Computed values

With r2SCAN+rVV10, we obtain for a (001) slab of Y2O2Te (I4/mmm) a surface energy γ of 0.9 J/m^2.
With DFT-r2SCAN, we obtain for a (111) slab of Ac2MgGeO6 (C2/m) a surface energy γ of 1.4 J/m^2.
With DFT-r2SCAN, we obtain for a (001) slab of zinc gold oxide (ZnAu2O4) (Fddd) a surface energy γ of 0.8 J/m^2.
Calculations on a (110) slab of HfNi7 intermetallic (Fm-3m) with DFT-r2SCAN yield a surface energy γ of 2.2 J/m^2.
With r2SCAN+rVV10, we obtain for the (301) surface of RhBi3 (Im-3) a surface energy γ of 0.9 J/m^2.
With r2SCAN+rVV10, we obtain for a (010) slab of Cu2SiSe3 (Cmc2_1) a surface energy γ of 0.4 J/m^2.
With DFT-r2SCAN, we obtain for a (010) slab of CuAu5 intermetallic (Imm2) a surface energy γ of 0.7 J/m^2.
With DFT-r2SCAN, we obtain for a (11-20) slab of vanadium rhenium osmium germanide (V3Re3OsGe) (R-3m) a surface energy γ of 2.9 J/m^2.
Calculations on the (311) surface of Cu2NiSi (F-43m) (no spin) with DFT-r2SCAN yield a surface energy γ of 1.7 J/m^2.
With DFT-r2SCAN, we obtain for a (10-14) slab of Cr2GeC (R-3m) a surface energy γ of 1.3 J/m^2.
With DFT-r2SCAN, we obtain for the (112) surface of Y2CdGa3Ge (P21/m) a surface energy γ of 0.9 J/m^2.
With DFT-r2SCAN, we obtain for the (11-20) surface of CaBAsO5 (P31) a surface energy γ of 0.7 J/m^2.